Formula & Space group & Functional & Computed energy gap [eV] \\
\hline
NbNiCuIn & F$\bar{4}$3m & r2SCAN & 0.00 \\
Ti$_{2}$Sn & Pnma & r2SCAN & 0.00 \\
Mg$_{3}$Si$_{9}$B$_{36}$C & R3m & HSE06 & 1.64 \\
La$_{4}$AuIn$_{12}$ & Im$\bar{3}$m & r2SCAN & 0.00 \\